Task: estimate the r2SCAN+rVV10 result for the reaction SiH2Cl* + H* → SiH2* + HCl(g) (elimination from an adsorbed fragment; the group's Cl leaves with the other site's H) at two neighbouring atoms of a step's edge (Si-SiH2Cl and Si-H) on otherwise H-passivated Si(001)-2×1 surface with non-rebonded SB steps (lateral cell area of 4.73 nm²) (remark: not checked against measurements; a lower path may exist).
Answer: reaction barrier 2.94 eV

Q: What does harmonic transition-state theory on r2SCAN+rVV10//rev-vdW-DF2 give for the surface reaction CN(a) → C(a) + N(a) on the Ni(111) facet (remark: the same calculation in rev-vdW-DF2 missed its lab check on barriers)?
A: The log10 of the rate constant of the forward reaction in s⁻¹ at 200 °C is -11.0, the log10 of the rate constant of the forward reaction in s⁻¹ at 300 °C is -6.9, the log10 of the rate constant of the forward reaction in s⁻¹ at 400 °C is -4.0 and the log10(k_rev/s⁻¹) at 300 °C, per site at unit coverages is 0.7.

Q: What does rev-vdW-DF2 give for the (112) slab of tetragonal MoSi2 with one S atom substituted at the Mo site 1.1 Å below its Si-terminated surface (optimized geometry has S off its nominal site) (remark: metastable, as the impurity lies lower away from the site)?
A: The Δz of S from the topmost clean-surface atoms (positive outward) is 0.91 angstrom, the off-site displacement of S is 2.38 angstrom, the distance between S and the closest Si atom is 2.16 angstrom, the Bader charge of the sulfur atom is -1.10 e and the maximum atomic displacement d_max in the host is 0.80 angstrom.

Task: estimate the PBEsol + dilute-defect thermodynamics result for Ru2Al3 [#139] (off-stoichiometric, +0.2 at.% Ru) (remark: the same calculation in r2SCAN missed its lab check on diffusion in compounds; uses lower magnetic states in which it wasn't relaxed).
Answer: Q_eff(V_Al, ⟂ c, 300 °C) = E_f + Em 2.32 eV, Q_eff(V_Ru, ⟂ c, 300 °C) = E_f + Em 5.61 eV, effective activation energy for diffusion in the basal plane via the Al antisite-vacancy pair at 300 °C (formation + migration) 8.92 eV, effective activation energy for diffusion in the basal plane via the Ru antisite-vacancy pair at 300 °C (formation + migration) 1.91 eV, Q_eff for basal-plane diffusion via divacancies at 300 °C, E_f + Em 5.56 eV and Ea,eff(Al_i, basal, 300 °C), formation + migration 5.89 eV